thermal ALD of Ru on Ru(10-15) from Ru(acac)2(CO)2, then O3, then H2, doses: 10 Pa for 2 s then 100 Pa for 10 s then 100 Pa for 10 s, with 5 s purges, acac: acetylacetonate / a mean-field microkinetic model on optB88-vdW//rev-vdW-DF2 (worse than guessing on published processes) (remark: this model missed its lab check; every site acts as a step edge in the model; the precursor already loosens a ligand as it lands; the model has no sink for the precursor's carbon, so any that stays limits growth; self-limited growth) / net Ru growth per cycle at 200 °C: 2.1 atoms/nm² / net Ru growth per cycle at 300 °C: 2.5 atoms/nm² / net Ru growth per cycle at 400 °C: 2.4 atoms/nm²